Calculated properties

| Crystal | Case | Functional | Remark | Result |
|---|---|---|---|---|
| Si(100)-(2×1), with one H on each dimer atom, after replacing 5.1 H per nm² by Cl | reaction H(surface) + HCl(g) → Cl(surface) + H2(g), 1.18 nm² cell | HSE06//r2SCAN+rVV10 | r2SCAN+rVV10 missed its lab check on metals | ΔE$_{r}$ averaged over coverage from 0 to this value -0.62 eV; mean energy of reaction for raising the coverage from 3.4 per nm² to this value -0.57 eV |
| rearranged, fluorinated (-111) surface of monoclinic HfO$_{2}$ with fluorine on it, after exchange of 3.1 oxygen atoms per square nanometer for 2 F each | reaction O(surface) + F2(g) → 2 F(surface) + 1/2 O2(g), 1.31 nm² cell | rev-vdW-DF2//r2SCAN+rVV10 | not checked against measurements; a rebuilt layer, which a real surface needn't reach | ΔE$_{r}$ averaged over coverage from 0 to this value -4.16 eV |
| Cl-covered Cu(111) at a coverage of 4.6 Cl atoms/nm², starting from the clean surface | reaction HCl(g) → Cl(surface) + 1/2 H2(g), 0.66 nm² cell | r2SCAN+rVV10 | this method missed its lab check | ΔE$_{r}$ averaged over coverage from 0 to this value -1.37 eV |
| initially bare Al(110), after adsorbing 4.4 S per nm² | reaction H2S(g) → S(surface) + H2(g), 0.90 nm² cell | RPBE//r2SCAN+rVV10 | r2SCAN+rVV10 missed its lab check; a rebuilt layer, which a real surface needn't reach | ΔE$_{r}$ averaged over coverage from 0 to this value -1.42 eV |